| Compound | Symmetry | Case | Functional | Remark | Result |
|---|---|---|---|---|---|
| ordered Zr<sub>0.5</sub>Ti<sub>0.5</sub>O<sub>2</sub> | Cm, monoclinic | uniaxially strained by +1.6% along [010] | DFT-LDA | doubtful | orientationally averaged effective hole mass (harmonic average) 6.329 m_0 |
| VGaMg<sub>2</sub>P<sub>4</sub> | I-4, tetragonal | (100) in-plane biaxial strain of +2%, no out-of-plane cell relaxation | GGA-PBEsol | - | lowest zone-center optical phonon frequency (negative if imaginary) 85.49 cm^-1 |